First-principles data

| Formula | System | Functional | Remark | Arrhenius activation energy of molecular desorption (250 °C) [eV] | Log10 of the rate constant of molecular desorption in s⁻¹ (150 °C) | Log10 of the rate constant of molecular desorption in s⁻¹ (250 °C) | Log10 of the rate constant of molecular desorption in s⁻¹ (350 °C) |
|---|---|---|---|---|---|---|---|
| amorphous SiO2 with 4.1 OH per nm² | dichlorobis(cyclopentadienyl)hafnium adsorbed on a full inhibitor layer of (dimethylamino)trimethylsilane (bound by SiMe3(NMe2) + H* → SiC3H9* + C2H7N; 2.8 per nm²), less one molecule per cell,, 1.45 nm² cell | transition-state theory on ωB97M-V//r2SCAN+rVV10 | not checked against measurements; one patch of a glass that a learned potential made; the slab has a lower form; with estimated vibrations | 0.87 | 7.2 | 9.2 | 10.6 |